First-principles data

Ca2SnGe (space group P21/m) by r²SCAN -> absorption cross section per unit volume of a small sphere in water from 400 to 700 nm 9.8 μm²/μm³, absorption cross section per unit volume of a small sphere in water from 700 to 1350 nm 4.6 μm²/μm³
monoclinic MnNb<sub>2</sub>Te<sub>6</sub> (space group #12) by r2SCAN+rVV10 -> mean Bader atomic volume of manganese 12.2 Å³, mean Bader atomic volume of niobium 15.6 Å³, mean Bader atomic volume of tellurium 32.8 Å³
trigonal Na<sub>2</sub>TcF<sub>6</sub> (space group #164) by r²SCAN -> CBM effective mass 19.00 m_0
YMoB3 (space group P21/m) by r²SCAN -> 4d-projected local density of states at the Fermi level per eV per yttrium atom 0.27, 4d-projected local density of states at the Fermi level per eV per molybdenum atom 0.50, 2p-projected local density of states at the Fermi level per eV per boron atom 0.067
orthorhombic YbFeB<sub>4</sub> (space group #55) by r²SCAN -> formation enthalpy -0.5 eV/atom
GeAs2Te4 (space group R-3m) by r2SCAN+rVV10 shifted to the HSE06 gap -> refractive index perpendicular to the c axis at 589 nm 4.42, n<sub>c</sub>(589 nm) 5.20
C10H11CoNO8 (space group P21) by HSE -> calculated minimum vertical gap between the valence and conduction bands 3.47 eV
orthorhombic Cs<sub>2</sub>Na<sub>2</sub>TiTe<sub>4</sub> (space group #21) by r2SCAN+rVV10 -> electron effective mass along the a axis 2.9 m_0, m<sub>e</sub>* along c 5.6 m_0, electron m* (∥ b) 19 m_0
Mg3Pd3Ga (space group R-3m) by r²SCAN -> ρλ along the worst axis 12.3 ×10⁻¹⁶ Ω m²
orthorhombic MgPd<sub>8</sub>Sn<sub>2</sub> (space group #71) by r²SCAN -> imaginary part of the interband dielectric function at 0.5 eV 47, imaginary part of the interband dielectric function at 0.75 eV 35, imaginary part of the interband dielectric function at 1 eV 35, imaginary part of the interband dielectric function at 1.25 eV 34, imaginary part of the interband dielectric function at 1.5 eV 25, imaginary part of the interband dielectric function at 2 eV 19
monoclinic Sr<sub>3</sub>Zn<sub>2</sub>Ga<sub>2</sub> (space group #12) by r²SCAN -> unscreened Drude plasma frequency ħω_p 3.09 eV, lowest unscreened intraband plasma energy over electric-field directions 2.01 eV, lowest plasmon excitation energy 10.65 eV, −Re(ε)/Im(ε) at a wavelength of 633 nm 0.24, solar-weighted absorptance of an optically thick sample 45 %, visible light transmission (VLT) through a 10 nm film 38 %
Ce3PdS6 (space group Cmc21) by r²SCAN -> mean Bader atomic volume of cerium 18.7 Å³, mean Bader atomic volume of palladium 21.0 Å³, mean Bader atomic volume of sulfur 25.8 Å³
rhombohedral La<sub>8</sub>P<sub>3</sub>S<sub>5</sub> (space group #166) by r2SCAN+rVV10 -> absorption cross section per unit volume of a small sphere in water from 400 to 700 nm 10 μm²/μm³, absorption cross section per unit volume of a small sphere in water from 700 to 1350 nm 32 μm²/μm³
rhombohedral K<sub>2</sub>LiGa<sub>3</sub>F<sub>12</sub> (space group #166) by r²SCAN -> CBM effective mass 0.59 m_0
cubic barium hexafluorogermanate (space group #225) by r²SCAN -> CBM effective mass 0.65 m_0
Na2Cu2PoO6 (space group C2/m) by r²SCAN -> electron m* (∥ b) 0.59 m_0, electron effective mass along an axis tilted 10 degrees from [101] 0.77 m_0, electron effective mass along an axis tilted 11 degrees from [10−1] 1.1 m_0
monoclinic K<sub>3</sub>Sc<sub>2</sub>NpTe<sub>6</sub> (space group #12) by r2SCAN+rVV10 -> minimum scandium–tellurium bond distance d<sub>min</sub> 2.97 angstrom, minimum neptunium–tellurium bond distance d<sub>min</sub> 3.13 angstrom, minimum potassium–tellurium bond distance d<sub>min</sub> 3.39 angstrom
tetragonal ordered Zr<sub>1.5</sub>Ti<sub>0.5</sub>Rh (space group #99) by r²SCAN -> reflectivity (450 nm) 55 %, reflectivity (550 nm) 59 %, reflectivity (633 nm) 61 %, reflectivity (650 nm) 61 %
Mg3Pd2In9 (space group Immm) by r²SCAN -> unscreened Drude plasma frequency ħω_p 5.40 eV, lowest unscreened intraband plasma energy over electric-field directions 5.03 eV, lowest plasmon excitation energy 11.77 eV, −Re(ε)/Im(ε) at a wavelength of 633 nm 0.72, solar-weighted absorptance of an optically thick sample 25 %, visible light transmission (VLT) through a 10 nm film 16 %
monoclinic Pd<sub>3</sub>Cu<sub>6</sub>Au (space group #11) by r²SCAN -> average volume per atom 13 Å³/atom
monoclinic Cs<sub>4</sub>GeSiS<sub>6</sub> (space group #8) by r2SCAN+rVV10 -> valence-band separation E<sub>v1</sub> − E<sub>v2</sub> 0.00 eV
orthorhombic Zr<sub>4</sub>IrC<sub>2</sub> (space group #63) by r²SCAN -> reflectivity (450 nm) 42 %, reflectivity (550 nm) 46 %, reflectivity (633 nm) 50 %, reflectivity (650 nm) 51 %
orthorhombic Sr<sub>2</sub>Rh<sub>4</sub>Bi<sub>3</sub> (space group #64) by r²SCAN -> reflectivity (450 nm) 42 %, reflectivity (550 nm) 48 %, reflectivity (633 nm) 53 %, reflectivity (650 nm) 54 %
cubic Ra<sub>2</sub>CaReO<sub>6</sub> (space group #225) by HSE -> calculated minimum vertical gap between the valence and conduction bands 1.22 eV